With r2SCAN, we obtain for Au9V13Nb5C12 (#156) a volume of 12.5 Å³ per atom.